Simulation summary

[rev-vdW-DF2] incoming H atom adsorbed on Mo(110) with 5.3 Cl per nm² already on the surface, slab cell with a surface area of 1.12 nm²: nearest-neighbour H_ads–Mo_surf distance = 1.89 Å